In experiments on SnTe (Fm-3m), the density is 6.445 g/cm³ (single crystal, 300 K). Calculations on SnTe (tin monotelluride) in I4/mmm with r2SCAN yield a unit-cell edge length a of 4.527 Å, a c of 13.37 Å, a ρ_calc of 5.970 g/cm³, a mean NN distance of 2.918 Å and a shortest Sn nearest-neighbor distance of 2.918 Å.